Calculations on Mn2Ga3 [P4/m] with MACE-MPA-0 (machine-learned potential) yield a bulk modulus B of 90 GPa.
With PET-MAD-S 1.6 (machine-learned potential), we obtain for ordered In0.1Ga0.1Al0.8As0.4Sb0.6 [Pm] a bulk modulus B of 55 GPa.
With PET-MAD-S 1.6+D3(BJ) (machine-learned potential), we obtain for ordered Cd0.4Zn0.6Se0.3S0.1Te0.6 [Cm] a bulk modulus B of 49 GPa.
With GFN1-xTB (tight binding), we obtain for InBi4Te7 [P-3m1] a bulk modulus B of 75 GPa.